Crystal, Symmetry, Method, Mean electron mass [electron masses]
AsS4Sc, I-4, MVS, 0.87
AsO8PTl6, P3, r²SCAN, 0.41
BaO6PbZr2, Fm-3m, SCAN, 0.38
Cl6HgRbTl, P312, GGA-PBEsol, 0.76
Rb2In2As2O, C2/m, vdW-DF3-opt2, 0.13
NiO6SrTe, P312, r²SCAN, 2.27
Ge2Mg2SeS2Te, Cm, GGA-PBEsol, 0.28
Ba5O2Sb2, C2/m, r²SCAN, 0.87